{"formula": "YCuGe", "sg": "P63mc, #186", "xc": "GGA-PBEsol", "remark": "without LO-TO splitting", "highest optical phonon frequency at Γ [1/cm]": 233}
{"formula": "Ti3GaN2", "sg": "P63/mmc", "xc": "SevenNet-l3i5 (machine-learned potential)", "remark": "without LO-TO splitting", "highest optical phonon frequency at Γ [1/cm]": 593}
{"formula": "NaInRuH6", "sg": "P312, #149", "xc": "r²SCAN", "remark": "without LO-TO splitting", "highest optical phonon frequency at Γ [1/cm]": 1960}
{"formula": "NaInSiO4", "sg": "I-4, #82", "xc": "r²SCAN", "remark": "without LO-TO splitting", "highest optical phonon frequency at Γ [1/cm]": 899}